DFT results

Sn4Zn2S3Se3 (P3m1) | PBEsol | cell volume per atom: 28.9 A^3/atom
LaAuSe2 (C2/m) | r²SCAN+D3(BJ) | cell volume per atom: 29.5 A^3/atom
AlZnSc₂ (P4/mmm), ε_biax = +2% in the (110) plane | SG4 | cell volume per atom: 19.1 A^3/atom
Zn₂CdMg₃Se₆ (P3m1) | PBEsol | cell volume per atom: 25.2 A^3/atom